Calculated properties

Task: estimate the DFT-PBEsol result for LiNa3K8P4 [Imm2, No. 44].
Answer: average distance from Li to its 3 nearest neighbors 2.879 Å